First-principles data

Compound	Space group	Case	Functional	Result	expt.
ordered Hf₀.₅Ti₀.₅O₂	Pmc2₁, orthorhombic	(110) face, 3.6 Å thick film	LDA+U	theoretical bandgap energy 4.07 eV	Hf0.5Ti0.5O2 (orthorhombic, Pbcn): optical gap 3.42 eV (film, annealed, indirect allowed transition, XPS Hf:Ti 0.38:0.62, optical absorption)
LiO₂Ti	I4₁/amd, tetragonal	(100) face, 6.1 Å thick film	MACE-MPA-0 (machine-learned potential)	surface formation energy 0.72 J/m2	-